Task: estimate the PET-OMat-S (machine-learned potential) result for intermetallic TiMnPtIn (F-43m, #216).
Answer: lowest Γ-point phonon frequency excluding acoustic modes (imaginary reported as negative) 163.5 cm⁻¹

Task: estimate the DFT (PBEsol) result for the barium iron rhodium oxide BaFeRhO6 (P312, #149) (remark: doubtful).
Answer: lowest Γ-point phonon frequency excluding acoustic modes (imaginary reported as negative) 91.15 cm⁻¹

Task: estimate the DFT (PBEsol) result for intermetallic YPd2Pb2 (I4/mmm, #139).
Answer: lowest Γ-point phonon frequency excluding acoustic modes (imaginary reported as negative) -56.90 cm⁻¹, R(589 nm) 45.21 %, refractive index n (λ = 589 nm) 2.587, extinction coefficient κ (λ = 589 nm) 2.454, refractive index n (λ = 193 nm) 1.005 and extinction coefficient κ (λ = 193 nm) 2.127

Q: What does DFT (PBEsol) give for the barium tungsten aluminum oxide Ba2WAlO6 (Fm-3m, #225)?
A: The lowest Γ-point phonon frequency excluding acoustic modes (imaginary reported as negative) is 140.7 cm⁻¹.

Task: estimate the PET-OMAD-S (machine-learned potential) result for In2Al4P3As3 (P3m1, #156).
Answer: lowest Γ-point phonon frequency excluding acoustic modes (imaginary reported as negative) 33.66 cm⁻¹

Task: estimate the MACE-MPA-0 (machine-learned potential) result for intermetallic Sr2Au2Bi (Cmmm, #65).
Answer: lowest Γ-point phonon frequency excluding acoustic modes (imaginary reported as negative) 39.61 cm⁻¹

Task: estimate the WC result for the cesium silver gold telluride Cs2AgAuTe2 (P-6m2, #187).
Answer: lowest Γ-point phonon frequency excluding acoustic modes (imaginary reported as negative) 34.06 cm⁻¹

Q: What does DFT (PBEsol) give for intermetallic NbRh2 (Fd-3m, #227)?
A: The lowest Γ-point phonon frequency excluding acoustic modes (imaginary reported as negative) is -121.6 cm⁻¹.

Task: estimate the DFT (PBEsol) result for intermetallic Ni2CuIn5 (Imm2, #44).
Answer: lowest Γ-point phonon frequency excluding acoustic modes (imaginary reported as negative) 19.03 cm⁻¹

Task: estimate the PET-MAD-S 1.6+D3(BJ) (machine-learned potential) result for the scandium niobium fluoride ScNbF8 (Amm2, #38).
Answer: lowest Γ-point phonon frequency excluding acoustic modes (imaginary reported as negative) 79.30 cm⁻¹

Q: What does DFT (PBEsol) give for the yttrium manganese oxide Y3MnO (P4/mbm, #127)?
A: The lowest Γ-point phonon frequency excluding acoustic modes (imaginary reported as negative) is 74.92 cm⁻¹.

Q: What does DFT-LDA give for nickeline (NiAs) (P63/mmc)?
A: The lowest Γ-point phonon frequency excluding acoustic modes (imaginary reported as negative) is 119.9 cm⁻¹.

Q: What does r²SCAN+D3(BJ) give for C2H7ClN4O5 (P21/c, #14) (under 2 GPa)?
A: The lowest Γ-point phonon frequency excluding acoustic modes (imaginary reported as negative) is 64.22 cm⁻¹.

Q: What does PET-OMAD-S (machine-learned potential) give for ordered Si0.5Sn0.5 (P63mc, #186) ((0001) in-plane biaxial strain of +2%)?
A: The lowest Γ-point phonon frequency excluding acoustic modes (imaginary reported as negative) is 50.01 cm⁻¹.

Task: estimate the PET-OMat-S (machine-learned potential) result for intermetallic ScMnIr (Imma, #74) (remark: doubtful: it relaxed to a cell whose proportions differ from the given one's by over 8%).
Answer: lowest Γ-point phonon frequency excluding acoustic modes (imaginary reported as negative) 98.11 cm⁻¹

Task: estimate the r²SCAN+D3(BJ) result for CH3BrClF (Pnma, #62).
Answer: lowest Γ-point phonon frequency excluding acoustic modes (imaginary reported as negative) 32.70 cm⁻¹